DFT results

When TaWN<sub>2</sub>(11-20) (#156) (4.6 Å film) is calculated with DFT-PBEsol, the mean density of states in a window of roughly ±0.2 eV centred on E<sub>F</sub> is 0.363 states/eV per atom.